First-principles data

Q: What does r2SCAN meta-GGA give for LaMg5Pt2 (Immm)?
A: The elastic constant (C44) is 19.0 GPa, the elastic constant (C55) is 24.0 GPa and the elastic constant (C66) is 44.4 GPa.

Task: estimate the r2SCAN meta-GGA result for Nb2VAlB8 (P6/mmm).
Answer: elastic constant (C11) 634 GPa, elastic constant (C12) 81.7 GPa, elastic constant (C13) 122 GPa, elastic constant (C33) 429 GPa and elastic constant (C44) 131 GPa

Q: What does r²SCAN+rVV10 give for YSe2S (Cmcm)?
A: The elastic constant (C11) is 164 GPa, the elastic constant (C12) is 12.4 GPa, the elastic constant (C13) is 84.1 GPa, the elastic constant (C22) is 73.1 GPa, the elastic constant (C23) is 12.5 GPa and the elastic constant (C33) is 164 GPa.

Q: What does r²SCAN+rVV10 give for BiSiSe3 (R-3)?
A: The elastic constant (C11) is 78.7 GPa, the elastic constant (C12) is 29.7 GPa, the elastic constant (C13) is 11.4 GPa, the elastic constant (C33) is 27.7 GPa, the elastic constant (C44) is 8.7 GPa and the elastic constant (C14) is -0.2 GPa.

Task: estimate the r2SCAN meta-GGA result for A-type yttrium oxide (P-3m1).
Answer: elastic constant (C11) 262 GPa, elastic constant (C12) 149 GPa, elastic constant (C13) 101 GPa, elastic constant (C33) 183 GPa, elastic constant (C44) 88.2 GPa and elastic constant (C14) 52.7 GPa

Q: What does r²SCAN+rVV10 give for La6As2P3Se (C2/m)?
A: The elastic constant (C11) is 169 GPa, the elastic constant (C12) is 28.3 GPa, the elastic constant (C13) is 32.6 GPa, the elastic constant (C22) is 135 GPa, the elastic constant (C23) is 66.7 GPa and the elastic constant (C33) is 129 GPa.

Q: What does r2SCAN meta-GGA give for Cr2Mn21C6 (P1)?
A: The elastic constant (C44) is 96.8 GPa, the elastic constant (C55) is 93.3 GPa, the elastic constant (C66) is 109 GPa, the elastic constant (C14) is 1.8 GPa, the elastic constant (C15) is 2.6 GPa and the elastic constant (C16) is 3.8 GPa.

Q: What does r²SCAN+rVV10 give for Ca2Sb2S5 (P21/c)?
A: The elastic constant (C46) is -3.8 GPa.

Q: What does r2SCAN meta-GGA give for NbMoC (Fdd2)?
A: The elastic constant (C44) is 132 GPa, the elastic constant (C55) is 132 GPa and the elastic constant (C66) is 173 GPa.

Task: estimate the r²SCAN+U result for Sr3CoO5 (I4/mcm).
Answer: elastic constant (C11) 137 GPa, elastic constant (C12) 47.5 GPa, elastic constant (C13) 68.0 GPa, elastic constant (C33) 158 GPa, elastic constant (C44) 59.8 GPa and elastic constant (C66) 51.2 GPa

Task: estimate the r2SCAN meta-GGA result for ScNiAl3 (Pnma).
Answer: elastic constant (C44) 87.5 GPa, elastic constant (C55) 41.1 GPa and elastic constant (C66) 74.5 GPa

Task: estimate the r²SCAN+rVV10 result for C6H12CaN4O9S2 (P-1).
Answer: elastic constant (C45) -1.0 GPa, elastic constant (C46) 0.0 GPa and elastic constant (C56) -0.1 GPa